1. Si diffusion along the Σ3 (112)[1-10] symmetric tilt grain boundary in fcc Ir: RPBE (remark: the same calculation in r2SCAN missed its lab check) migration energy of the Si–vacancy pair on Ir sites along [1-10] 1.19 eV, migration energy of the Si–vacancy pair on Ir sites along [11-1] 1.28 eV, Si interstitial(cy) migration barrier along [1-10] 1.49 eV